First-principles data

- hydroxylated m-HfO2(-111) with terminal and bridging OH coverages of 2.3 and 2.3 nm⁻², C atom (in C10H24N3W; bonded to N and 3 C; C-N 1.50 Å, C-C 1.53 to 1.54 Å) of the adsorbed product of the step O-H* + W(NtBu)2(NMe2)2 → O-W(NtBu)2(NMe2)* + HNMe2, adsorbate coverage of 0.76 per nm²: PBEsol ΔSCF on r2SCAN+rVV10 geometries (remark: not checked against measurements; the product may have lower forms) core-level C 1s binding-energy shift (relative to C bonded to N and 3 C in gaseous W(NtBu)2(NMe2)2) -0.45 eV
- hydroxylated α-cristobalite SiO2(101) (single silanols, 4.9 OH/nm²), C atom (in C9H22O4V; bonded to H, O and 2 C; one of 3 alike) of the adsorbed product of the step O-H* + VO(OiPr)3 → O-V(OH)(OiPr)3*, adsorbate coverage of 0.61 per nm²: PBEsol ΔSCF on r2SCAN+rVV10 geometries (remark: not checked against measurements; the product may have lower forms) core-level C 1s binding-energy shift (relative to C bonded to H, O and 2 C in gaseous VO(OiPr)3) -0.02 eV